Simulation summary

| Compound | Theory | Work of separation [J/m^2] |
|---|---|---|
| rhombohedral Ga2O3(0001) on AlF3(10-11) | r2SCAN+rVV10 | 1.22 |